Computed values

DFT (PBEsol) run on CrNbN2 (P-6m2), spins ferromagnetic finished: mean density of states in a window of roughly ±0.4 eV centred on E_F = 0.599 states/eV per atom, max. atomic spin moment m_s = 0.461 Bohr magnetons
DFT (r2SCAN) run on CaCdZn10 (P6/mmm, No. 191), +3.6% axial strain along [11-20] at fixed cross-section finished: mean density of states in a window of roughly ±0.4 eV centred on E_F = 0.328 states/eV per atom, tension-positive uniaxial stress = 2.424 GPa
DFT (PBEsol) run on HfZrTa3NbC6 (Cm), +0.75% uniaxial strain along [001] finished: mean density of states in a window of roughly ±0.4 eV centred on E_F = 0.300 states/eV per atom, energy difference ΔE with respect to the unstrained lattice = 0.895 meV atom⁻¹, tension-positive uniaxial stress = 3.618 GPa
DFT (PBEsol) run on WMo7N8 (P3m1) finished: mean density of states in a window of roughly ±0.4 eV centred on E_F = 0.397 states/eV per atom, Hill-averaged shear modulus G_H = 226.8 GPa, Hill-averaged Young's modulus = 564.9 GPa, C11 = 573.7 GPa, C12 = 208.6 GPa, C13 = 259.1 GPa
DFT (r2SCAN) run on TiTaAlC (P6_3mc, No. 186) finished: mean density of states in a window of roughly ±0.4 eV centred on E_F = 0.319 states/eV per atom
r2SCAN+D3(BJ) run on MgAl2 (Cmmm, No. 65) finished: mean density of states in a window of roughly ±0.4 eV centred on E_F = 0.358 states/eV per atom
DFT (PBEsol) run on Si6CGe5 (P3m1), -3% biaxial strain in the (0001) plane finished: mean density of states in a window of roughly ±0.4 eV centred on E_F = 0.114 states/eV per atom, direction-averaged in-plane stress σ_ip (positive for tension) = -6.137 GPa
DFT (PBEsol) run on TiVO4 (Pnc2, No. 30), ε_[001] = -3%, uniaxial finished: mean density of states in a window of roughly ±0.4 eV centred on E_F = 0.417 states/eV per atom, spin polarization near the Fermi level = 91.49 %, max. atomic spin moment m_s = 0.934 Bohr magnetons, energy difference ΔE with respect to the unstrained lattice = 6.932 meV atom⁻¹, tension-positive uniaxial stress = -7.318 GPa
DFT (PBE) run on PdSi (Pmmn) finished: mean density of states in a window of roughly ±0.4 eV centred on E_F = 0.217 states/eV per atom
rVV10 run on W3MoSe2Te6 (Pm, No. 6), +1% (001) biaxial strain finished: mean density of states in a window of roughly ±0.4 eV centred on E_F = 0.305 states/eV per atom
DFT (r2SCAN) run on W2GeSi3 (P2/m), +1.12% shear strain between [001] and [010] finished: mean density of states in a window of roughly ±0.4 eV centred on E_F = 0.124 states/eV per atom, energy difference ΔE with respect to the unstrained lattice = 0.933 meV atom⁻¹, shearing stress = 1.905 GPa
DFT (PBEsol) run on PtNi3GeSi (P3m1) finished: mean density of states in a window of roughly ±0.4 eV centred on E_F = 0.474 states/eV per atom
PBE+D3(BJ) run on Al2B4N5P (P3m1, No. 156) finished: mean density of states in a window of roughly ±0.4 eV centred on E_F = 0.172 states/eV per atom
DFT-LDA run on Mo6Cu7 (R-3m, No. 166) finished: mean density of states in a window of roughly ±0.4 eV centred on E_F = 0.797 states/eV per atom
DFT (PBE) run on HfWTi2O8 (Pmmm, No. 47) (remark: doubtful) finished: mean density of states in a window of roughly ±0.4 eV centred on E_F = 0.449 states/eV per atom
GFN1-xTB (tight binding) run on TiMo2SnSe8 (C2/m, No. 12) (remark: doubtful: it relaxed to a cell whose proportions differ from the given one's by over 8%) finished: mean density of states in a window of roughly ±0.4 eV centred on E_F = 0.842 states/eV per atom, Hill-averaged shear modulus G_H = 18.73 GPa, Hill-averaged Young's modulus = 46.87 GPa